BaTeH6 (C2) by WC → formation energy 0.07 eV/atom
Nb$_{3}$CAs (Cmcm, No. 63) by N12 → formation energy -0.75 eV/atom
SrAgAs (P-6m2) by RPA@r2SCAN → formation energy -0.82 eV/atom
Lu$_{4}$AlSiNO$_{8}$ (P2$_{1}$/c, No. 14) by LDA (remark: doubtful: it includes the strain energy of another functional's geometry) → formation energy -3.50 eV/atom